First-principles data

Formula; Space group; Case; Functional; Result
Mo5O12(01-12) surface; R-3c; on: cation; r²SCAN+U; "adsorption energy of CO on a metal or metalloid ion -1.09 eV; adsorption energy of H2O on a metal or metalloid ion -1.50 eV; adsorption energy of CO on a metal or metalloid ion less that of H2O 0.41 eV"
AgTi3Se6(0001) surface; P-31m; -; DFT-r2SCAN; surface energy 0.3 J/m2
CsLiAl3SbTe4; Pmm2; -; DFT-HSE06; calculated band gap 1.8 eV
Se16O31; P1; gap: HSE06, wavelength: 589, thickness: 500; r²SCAN+rVV10 with independent particles and HSE06's gap, where absorption reaches 1 per μm; photon energy at which absorption reaches 1 per μm 1.90 eV
Fe9Sn5; P-6m2; -; DFT-r2SCAN; "largest atomic moment 2.69 μB; magnetisation 1.18 T; size of the spin polarisation at Fermi level 9 %; lead of parallel spins over the best other order 11 meV per magnetic atom"
LiSrCaMg2AlN4; P21/m; -; DFT-r2SCAN; volume 13 Å³/atom
RbNbO3; P4mm; -; DFT-r2SCAN; "density 4.64 g/cm³; cohesive energy 5.85 eV/atom"
BaPbHf2O6; Fm-3m; -; DD-r²SCANH with spin-orbit coupling; excess of the least direct gap over the band gap by DD-r2SCANH 0.00 eV
Eu3Al2Si3O12; Ia-3d; -; DFT-r2SCAN; volume 11 Å³/atom
ThCuGeN; P4/nmm; -; DFT-r2SCAN; volume 18 Å³/atom
Ga12BiAs11; P3m1; start: r²SCAN; GW (G0W0 from r²SCAN); calculated band gap 0.8 eV
LiAg2GaAl2O6; R-3m; Al-site Be; r²SCAN, against HSE06's band edges; "dopant acceptor level above the valence-band top 0.34 eV; defect's deepest level, from the nearer band edge 0.34 eV"